DFT results

PBEsol+DMFT gives LaNiGa (space group P-6m2) a theoretical band gap Eg of 0.0 eV.
DFT (PBEsol) predicts that SrSc3Zn2 (space group P4/mmm) (remark: without LO-TO splitting) has a highest phonon wavenumber at q = 0 (without LO–TO splitting) of 203 1/cm.